First-principles data

Sc3AsN (space group No. 63) by r2SCAN => interband ε2 (0.5 eV) 23, interband ε2 (0.75 eV) 20, interband ε2 (1 eV) 12, interband ε2 (1.25 eV) 13, interband ε2 (1.5 eV) 11, interband ε2 (2 eV) 9.0